## Mo2Co (space group Fm-3m)
LDA results
remark: not the ground state; doubtful
maximum spin magnetic moment on a single atom: 0.000 Bohr magnetons

## orthorhombic perovskite F3NaNi
PBE+U results
maximum spin magnetic moment on a single atom: 1.830 Bohr magnetons
lab value: ordered moment 2 μB (orthorhombic, for Ni, 4.2 K)

## Ni2OS (space group R-3m)
SCAN results
maximum spin magnetic moment on a single atom: 1.336 Bohr magnetons

## Cs5Mn3O6 (space group I-42d)
PBE+U results
maximum spin magnetic moment on a single atom: 4.430 Bohr magnetons

## HfSe4V (space group P2/m), biaxially strained by +0.75% in the (100) plane
PBEsol results
maximum spin magnetic moment on a single atom: 1.565 Bohr magnetons

## FeNiP (space group Pm), biaxially strained by -2% in the (010) plane
PBE results
maximum spin magnetic moment on a single atom: 1.935 Bohr magnetons
average in-plane stress (σxx + σyy)/2 (tensile > 0): -7.205 GPa

## Ca2MoO6Ti (space group I4/m), cell parameters taken from Sr2TiMoO6
PBE results
remark: doubtful
maximum spin magnetic moment on a single atom: 0.463 Bohr magnetons

## Ba2CoO6Ru (space group P3m1)
r2SCAN results
maximum spin magnetic moment on a single atom: 2.890 Bohr magnetons